DFT results

Q: What does r2SCAN ΔSCF on r2SCAN+rVV10 geometries give for a surface F atom (bonded to Hf, and to Zr of the adsorbate; 0.1 Å below the adsorbate-free surface's top heavy atom) beside intact adsorbed ZrCl4 on fluorinated monoclinic HfO2(-111), with 18.3 F per nm² (coverage 0.76 per nm²) (remark: its lab check passed, but had no case like this; the surface is metastable, as it has a lower form; partly dissociated, with a bond stretched by over 18%)?
A: The F 1s core-level binding energy (CLBE, from the surface's pre-adsorption vacuum level, aligned to one measured peak) is 692.43 eV.